rhombohedral Bi2MgO4 (space group R-3m, No. 166) | r2SCAN+rVV10 | calculated density: 8.16 g/cm3 | decomposition energy ΔEd (compound minus competing phases): 377 meV per atom | cohesive energy: 4.06 eV/atom
tetragonal Li8Ag32AuF39 (space group P4, No. 75) | r²SCAN | calculated density: 7.04 g/cm3 | decomposition energy ΔEd (compound minus competing phases): 46 meV per atom | cohesive energy: 3.27 eV/atom